Simulation summary

PBEsol gives a neutral Pd vacancy (site 1 of 3) in Pd5Sn (Cmmm) (36-atom cell) a DOS near EF (about ±0.4 eV) of 0.726 states/eV per atom.
r²SCAN+SOC predicts that gallium at the carbon position in B6C (R-3m) (doped with 12.5% gallium) has a DOS near EF (about ±0.4 eV) of 0.068 states/eV per atom.
PBEsol gives GaIr2Ti8 (C2/m) a DOS near EF (about ±0.4 eV) of 1.122 states/eV per atom, a G_VRH of 56.13 GPa, a Young's modulus (Voigt–Reuss–Hill average) of 150.3 GPa, a Poisson's ratio νH in the Hill approximation of 0.339, a polycrystalline longitudinal sound velocity of 5.297 km/s and a transverse elastic wave velocity in the polycrystal of 2.617 km/s.
r2SCAN gives a neutral O interstitial in Hf2IrAl8 (P4/mmm) (33-atom cell) a DOS near EF (about ±0.4 eV) of 0.327 states/eV per atom.
LDA predicts that neutral gallium on the phosphorus site (next to 3 B) in GaB3N2P2 (Cm) (32-atom supercell) has a DOS near EF (about ±0.4 eV) of 0.070 states/eV per atom.
PBEsol predicts that calcium at the iridium position in rutile IrO2 (1/8 substitution) has a DOS near EF (about ±0.4 eV) of 0.527 states/eV per atom.
r²SCAN+SOC predicts that a neutral Nb vacancy in NbAuAl (I4mm) (27-atom cell) has a DOS near EF (about ±0.4 eV) of 0.417 states/eV per atom.
optPBE-vdW predicts that B2 CuPd has a DOS near EF (about ±0.4 eV) of 1.101 states/eV per atom.
HSE06 predicts that W4VTa (P4/mmm) has a DOS near EF (about ±0.4 eV) of 0.420 states/eV per atom.
PBEsol gives aluminum at the zinc position in Zn2Pt3Ti2 (R-3m) (1/8 substitution) a DOS near EF (about ±0.4 eV) of 0.584 states/eV per atom.
r2SCAN predicts that neutral niobium on the aluminum site (site 2 of 4) in Al8NbHf3 (R3m) (48-atom supercell) has a DOS near EF (about ±0.4 eV) of 0.388 states/eV per atom.
r2SCAN gives Hf substituting for Zr in ZrIr2Ni (P4/mmm) (25% Hf) a DOS near EF (about ±0.4 eV) of 0.728 states/eV per atom.